| Formula | Space group | Case | Functional | Remark | Result |
|---|---|---|---|---|---|
| RbKAuAs | P21/m | - | DFT (PBEsol) | - | me* 0.28 m_0 |
| Ir2PdIn3 | P4/mmm | - | AM05 | - | average DOS within approximately ±0.4 eV of the Fermi level 0.298 states/eV per atom |
| Rb2AsOF5 | I4mm | - | vdW-DF2 | - | volume per atom 18.2 Å^3/atom |
| Li2MgIn | Fm-3m | - | LAK | - | average DOS within approximately ±0.2 eV of the Fermi level 0.285 states/eV per atom; average electron speed at the Fermi level 10.86 10⁵ m/s |
| NiCu2Ag2 | Cm | - | RPA@r2SCAN | - | mixing energy relative to NiCu4 and NiAg4 in the I4/m structure 58.59 meV per atom |
| Mg3Cu2Tl | P4/mmm | - | WC | - | average DOS within approximately ±0.2 eV of the Fermi level 0.286 states/eV per atom |
| YOs | P63/mmc | - | DFT-LDA | - | lowest optical phonon frequency at Γ (imaginary shown as negative) 94.10 cm-1 |
| TiZrGe2As2 | P4mm | - | DFT (PBEsol) | - | lowest optical phonon frequency at Γ (imaginary shown as negative) 100.4 cm-1 |
| HfZrSi2O8 | I-4 | biaxially strained by +2.4% in the (001) plane | r2SCAN meta-GGA | - | computed direct band gap 4.760 eV |
| Hf2SnSe6 | P-3m1 | - | optB88-vdW | - | computed direct band gap 1.010 eV |
| InAl2PBi2 | P3m1 | - | DFT-LDA | - | volume per atom 29.1 Å^3/atom |
| Cd3PBr2Cl | Pm | - | r2SCAN meta-GGA | without LO-TO splitting | ω_max(Γ) 352 cm-1 |
| MgCu2SiSTe3 | Cm | - | HSE06 hybrid DFT | - | a-axis lattice constant 8.416 Å; lattice parameter b 8.471 Å; c-axis length 7.021 Å; crystallographic density Dx 4.849 g/cm3; nearest-neighbor distance averaged over all atoms 2.383 Å; lattice angle β of the conventional cell 125.6 ° |
| SrCaAuBi | F-43m | - | PET-OMAD-S (machine-learned potential) | - | aggregate compressional wave velocity VP 2.971 km s⁻¹; transverse wave speed cT in a polycrystalline solid 1.602 km s⁻¹; Debye temperature (elastic) 175.0 K |
| AlSiP | P3m1 | - | DFT (PBEsol) | - | volume per atom 20.4 Å^3/atom |
| KRb2Ag3Sb2 | R-3m | - | DFT (PBEsol) | - | heat of formation -0.29 eV/atom |